Calculated properties

1T-HfSe2 (P-3m1), +0.5% (0001) biaxial strain by vdW-DF2 (remark: without LO-TO splitting) -> maximum zone-center phonon frequency (no LO-TO splitting) 194 cm⁻¹
Er1 Fe4 Gd1 (P-3m1) by PBE+U -> volume per atom 16 Å3/atom
Ba1 Cs1 Sb4 (Pm), +1% biaxial strain parallel to (100), zero out-of-plane strain by revPBE+D3(BJ) -> N(E) within ~0.2 eV of E_F 0.289 states/eV per atom, energy difference ΔE with respect to the unstrained lattice 1.168 meV per atom, half-trace of the in-plane stress tensor (compression negative) 0.473 GPa
O1 Pb1, ultrathin sheet, cell parameters taken from SnO by PBEsol -> mean nearest-neighbour distance 2.281 Å, geometric thickness (center to center of the outermost atoms) 2.535 Å, average distance from the Pb site to its 4 nearest neighbors 2.281 Å
chalcopyrite CuGaSe2, +3% strain along the [110] axis, no transverse cell relaxation by PBEsol+D3 (remark: doubtful: the gap is so narrow that the bands may be crossed or inverted) -> computed E_g 0.1 eV; vs measured: unstrained CuGaSe2 (chalcopyrite, I-42d): band gap = 1.67 eV (direct)
Hf3ZrCN3 (Pmm2) by PBEsol -> ΔE_f -1.8 eV atom⁻¹
C1 Si3 Sn2 (P3m1), +4.5% (0001) biaxial strain by SCAN (remark: doubtful: the average over energy may be far from the value at the Fermi level itself, and can even change the other way) -> N(E) within ~0.2 eV of E_F 0.080 states/eV per atom
Al2PAs (R3m) by rSCAN -> harmonic mean of the directional hole effective masses 0.304 m_e
NiCuAl2 (P4/mmm) by EAM (force field) (remark: doubtful: it relaxed to a cell whose proportions differ from the given one's by over 8%) -> volume per atom 14 Å3/atom
Al1 N4 Sc3 (Pmmm), +1.5% biaxial strain parallel to (100), zero out-of-plane strain by PBEsol (remark: doubtful: two programs disagree under PBEsol) -> lowest zone-center optical phonon frequency (negative if imaginary) -73.20 cm⁻¹
Br3 Cd1 Rb1 (P63mc) by SevenNet-0 (machine-learned potential) (remark: without LO-TO splitting) -> maximum zone-center phonon frequency (no LO-TO splitting) 168 cm⁻¹
GeHfO4 (Cmmm) by PBE -> bulk modulus 208 GPa; vs measured: GeHfO4 (I41/a): bulk modulus = 242 GPa